{"formula": "RuCu", "sg": "R-3m", "xc": "r²SCAN", "net magnetization [μB/atom]": 0.00}
{"formula": "Cd2(SO4)S", "sg": "No. 122", "xc": "HSE06", "net magnetization [μB/atom]": 0.00}
{"formula": "Ta4Pt5Sn5", "sg": "No. 82", "xc": "r²SCAN", "net magnetization [μB/atom]": 0.00}
{"formula": "Si3CO4", "sg": "No. 63", "xc": "r²SCAN", "net magnetization [μB/atom]": 0.00}
{"formula": "Co9Pd2Al5Te2", "sg": "No. 139", "xc": "r²SCAN", "remark": "the magnetic order is undecided", "net magnetization [μB/atom]": 0.00}
{"formula": "Sr2P2S6", "sg": "No. 14", "xc": "r2SCAN+rVV10", "net magnetization [μB/atom]": 0.00}
{"formula": "SrHfP2", "sg": "R-3m", "xc": "r²SCAN", "net magnetization [μB/atom]": 0.00}
{"formula": "Mn3Al2Si3O12", "sg": "No. 230", "xc": "r2SCAN+U", "remark": "the magnetic order is undecided", "net magnetization [μB/atom]": 0.00}
{"formula": "SrLaAlO4", "sg": "No. 137", "xc": "r²SCAN", "net magnetization [μB/atom]": 0.00}
{"formula": "KLaTiO4", "sg": "No. 129", "xc": "HSE06", "net magnetization [μB/atom]": 0.00}
{"formula": "HgCdSeS", "sg": "No. 160", "xc": "r2SCAN+rVV10", "net magnetization [μB/atom]": 0.00}
{"formula": "InGaTeO6", "sg": "No. 150", "xc": "HSEsol", "net magnetization [μB/atom]": 0.00}
{"formula": "Rb2SrB3CN2", "sg": "C2", "xc": "r2SCAN+rVV10", "remark": "the magnetic order is undecided", "net magnetization [μB/atom]": 0.04}
{"formula": "SrPbSeS", "sg": "No. 123", "xc": "r2SCAN+rVV10", "net magnetization [μB/atom]": 0.00}
{"formula": "AgMgSiTe3", "sg": "No. 12", "xc": "r2SCAN+rVV10", "net magnetization [μB/atom]": 0.00}
{"formula": "Ra2P", "sg": "No. 122", "xc": "r2SCAN+D4", "net magnetization [μB/atom]": 0.00}